- α-cristobalite SiO2(101) with 4.9 single silanols per nm², band of the O-H stretch of hydrogen-bonded OH bonded to Si (the lower in wavenumber of 2 such; one mode per cell) at the reacting site after the step O-H* + Hf(OiPr)4 → O-Hf(OiPr)3* + iPrOH, 1.6 nm² cell: r2SCAN+rVV10 (remark: such values missed their lab check in r2SCAN+rVV10; the product may have lower forms) band position (harmonic approximation) 3235 cm⁻¹, harmonic vibrational frequency upon H-to-D isotopic substitution 2364 cm⁻¹